Simulation summary

## surface reaction SiF₃CH₃_ads → CH₃_ads + SiF₃_ads on Mo₃Si(110), Si termination
RPBE//rev-vdW-DF2 results
remark: DFT didn't follow the whole path; the reactant is unbound in this method, so this means little
activation energy from the adsorbed reactant: 1.47 eV

## a-In-Ga-O (cation ratio In:Ga = 1:2), O atom (bonded to 1 In and 2 Ga; 2.56 Å from the defect) at an O vacancy (charge +2; the missing O was bonded to 1 In and 2 Ga; nearest metals Ga at 1.8 Å, Ga at 2.2 Å, In at 2.7 Å, Ga at 3.5 Å and Ga at 3.5 Å)
LAK on r2SCAN geometries results
remark: such values missed their lab check; a learned potential made the glass; includes a lasting rearrangement of the glass
¹⁷O QCC (C_Q): 5.71 MHz

## the aqueous conversion of [Sn(C6H5O7)(H2O)]⁻ (distorted seesaw, singlet, ligand bound by 1 alcohol O and 2 carboxyl O, protonated at carboxyl O) to [Sn(C6H5O7)]⁻ (trigonal pyramidal, singlet, ligand bound by 1 alcohol O and 2 carboxyl O, protonated at carboxyl O), balanced by liquid water; ligand, in any protonation state: citrate
LC-ωPBE-D3(BJ)/SMD//B3LYP-D4 with no outer waters results
remark: not checked against measurements
ΔG⦵ at 25 °C: -13.3 kJ/mol

## Si (Fd-3m) substitutionally doped with 1.5×10²¹ cm⁻³ Bi (3.12 at.%), r2SCAN cell size and shape kept as before doping, periodically spaced neutral dopants, local point group -43m
DFT (r2SCAN) results
remark: not checked against measurements
average distance from Bi to its nearest neighbors: 2.626 Å
Bi off-center displacement: 0.00 Å
mean undoped-host bond length at the substitution site: 2.357 Å

## pristine TiN(100) surface, reaction Hf(NEtMe)4 → Hf(NEtMe)3* + NEtMe* (dissociative adsorption), 1.16 nm² supercell
r2SCAN+rVV10 results
remark: crowded by its periodic images; its electronic state is in doubt
zero-point energy correction to the activation energy from the adsorbed state: -0.01 eV

## CH3CCH2 adsorbed on Mo/Si-terminated tetragonal MoSi2(110)
rev-vdW-DF2 results
sum of net atomic Bader charges over the adsorbate: -1.53 e
work function shift on adsorption at 1 adsorbate per 1.25 nm²: -0.39 eV
highest harmonic wavenumber of the adsorbate: 2989 1/cm

## (CH₃)₃CNH₂ on Si-terminated TaSi₂(101̄2)
r2SCAN+rVV10//rev-vdW-DF2 results
remark: the same calculation in rev-vdW-DF2 missed its lab check
adsorption energy, with more negative values meaning stronger binding: -1.26 eV
ΔE_form with CH₄, NH₃ and H₂ gases as the energy reference: 1.67 eV

## Ru on Hf's site in a stack of amorphous HfO2 between Ru(0001) electrodes, 2.1 Å from the outermost electrode layer at interface 1, site with 5 O + 3 Ru nearest neighbours, areal density 10.5×10¹³ cm⁻²
hybrid DFT (HSE06) results
remark: one site in one model; includes another atom's leaving its site; another form of the defect shifts it differently; includes a wider rearrangement of the stack; includes a false magnetism of the electrode; only its sign was checked against measurements
electron Schottky barrier shift (positive if the effective work function rises): 0.32 eV

## gaseous RhCl(PF3)2, 10 Pa in 100 Pa of N2
PBE0-D3(BJ) results
remark: not checked against measurements
log10 of the equilibrium share of formula units existing as monomer at 100 °C: -8.8
log10 of the equilibrium share of formula units existing as monomer at 200 °C: -5.5
log10 of the equilibrium share of formula units existing as monomer at 300 °C: -3.3
log10 of the equilibrium share of formula units existing as monomer at 400 °C: -1.7

## a-SiO₂ with a surface OH coverage of 4.1 per nm², (2,4-dimethylpentadienyl)(ethylcyclopentadienyl)ruthenium adsorbed on a full inhibitor layer of butylphosphonic acid (bound by BuPO3H2 + OH* → PC4H10O3* + H2O; 3.4 per nm²), less one molecule per cell,, surface cell area 1.45 nm²
transition-state theory on r2SCAN+rVV10 results
remark: not checked against measurements; one patch of a glass that a learned potential made; the slab has a lower form; with estimated vibrations
Arrhenius activation energy for molecular desorption (250 °C): 0.80 eV
lg(A/s⁻¹) for desorption of the undissociated molecule, T = 250 °C: 18.9
log10 of the rate coefficient for molecular desorption in s⁻¹ at 150 °C: 9.4
log10 of the rate coefficient for molecular desorption in s⁻¹ at 250 °C: 11.2
log10 of the rate coefficient for molecular desorption in s⁻¹ at 350 °C: 12.4

## surface reaction Co(CO)₂_ads → Co(CO)_ads + CO_ads on CoSi₂(111), Si termination
harmonic transition-state theory on optB88-vdW//rev-vdW-DF2 results
remark: the same calculation in rev-vdW-DF2 missed its lab check on barriers
log10 of the forward rate constant in s⁻¹ at 200 °C: 12.3
log10 of the forward rate constant in s⁻¹ at 300 °C: 12.4
log10 of the forward rate constant in s⁻¹ at 400 °C: 12.4
log10 of the reverse rate constant in s⁻¹ at 300 °C, per site at unit coverages: 8.3

## polar orthorhombic (space group No. 29) Hf₀.₅Zr₀.₅O₂ co-substituted with Al (12.5% of cation sites) and Si (6.25% of cation sites) plus compensating O-site vacancies (3.12% of O sites), zero stress, one Hf₁₃Zr₁₃Al₄Si₂O₆₂ special quasirandom structure (SQS)
hybrid DFT (HSE06) results
remark: not checked against measurements; the polar phase is strongly distorted
lattice constant a: 5.257 Å
lattice constant b: 4.980 Å
c: 5.028 Å